DFT results

Q: What does r2SCAN meta-GGA give for Sc on Si's site next to a vacancy of C in 4H-SiC (P63mc) (4H polytype, charge -1, on the C site with 4 Si at 1.88 to 1.90 Å and the Si site with 4 C at 1.88 to 1.89 Å) (remark: such values missed their lab check; the ground state's spin is unsure)?
A: The initial-state C 1s core-level binding energy shift relative to the pristine crystal, averaged over 2 atoms at 2.6 Å from the defect center (lower value of 2 inequivalent site types at that distance) is -1.25 eV, the initial-state C 1s core-level binding energy shift relative to the pristine crystal for an atom 2.6 Å from the defect center (higher value of 2 inequivalent site types at that distance) is -1.14 eV, the initial-state C 1s core-level shift ΔE$_B$ with respect to the perfect crystal for the atom at 2.9 Å from the defect centre is -0.30 eV, the initial-state C 1s core-level shift ΔE$_B$ with respect to the perfect crystal for the atom at 3.0 Å from the defect centre is 0.21 eV, the initial-state C 1s core-level shift ΔE$_B$ with respect to the perfect crystal for the atom at 3.1 Å from the defect centre is 0.20 eV and the initial-state C 1s core-level binding-energy shift relative to the perfect crystal, averaged over 2 atoms 3.7 Å from the defect center is -0.11 eV.